Simulation summary

freestanding (010)-oriented HfO2 thin film 6 cation layers thick, cut from the ferroelectric orthorhombic Pca2_1 phase, polar axis: c, adsorbed HCl: 1 per face, cell area: 26 Å²
functional: PBEsol on r²SCAN+rVV10 geometries
remark: not checked against measurements
specific surface energy (mean of both faces, relative to the crystal and free HCl at 0 K): 0.73 J/m2
total energy referenced to the bulk monoclinic (P21/c) crystal and isolated HCl molecules at T = 0 K: 261.2 meV per cation
energy of the parent bulk crystal relative to the bulk monoclinic (P21/c) phase: 60.0 meV per cation
integral adsorption energy per HCl, starting from the uncovered film (negative for exothermic uptake): -1.939 eV